formula; system; functional; remark; EA [eV]
In2BiSbTe6; 2D sheet, -2% uniaxial strain along a shortest lattice vector; SCAN; -; 5.03
MoTe2; sheet; rSCAN; -; 3.98
PtSnS2Se2; 2D sheet; PBE0@PBE; doubtful; 4.05
Zr3SnS8 (zirconium tin sulfide); 2D sheet; HSE; -; 6.30
W3Se5S; 2D sheet; GGA-PBE; doubtful; 3.69
ordered In0.5Ga0.5S; 2D sheet, -0.5% biaxial strain in its plane; HSE; doubtful; 3.93
GeSb2STe3; 2D sheet, +1.6% uniaxial strain along a shortest lattice vector, other dimensions held; GGA-PBEsol; doubtful; 4.41
SnYSbS4; 2D sheet, on the lattice of ScSnSbS4; r²SCAN; doubtful; 4.21
BiSb3Se6; 2D sheet; r2SCAN+rVV10; -; 4.99
SrBi2O4 (strontium bismuth oxide); 2D sheet, +1.5% biaxial strain in its plane; PBE+D3; -; 1.93
Ge2SSe; sheet, +0.5% biaxial strain in its plane; GGA-PBEsol; -; 3.39
VReSe4 (vanadium rhenium selenide); 2D sheet, on the lattice of VReS4; LDA; -; 4.21